| crystal | space group | system | theory | remark | excess energy with respect to bulk at 0 K [eV atom⁻¹] | effective surface energy γ_eff at 0 K (excess energy per nominal area) [J m-2] |
|---|---|---|---|---|---|---|
| tantalum carbide (TaC) | Fm3̄m | free-standing (100) slab, 2.9 nm thick,, 13 atomic layers | DFT (r2SCAN) | not checked against measurements | 0.078 | 1.62 |
| cobalt (Co) | Fm3̄m | free-standing (111) slab, 4 nm thick,, 20 atomic layers | DFT (PBEsol) | not checked against measurements | 0.080 | 2.45 |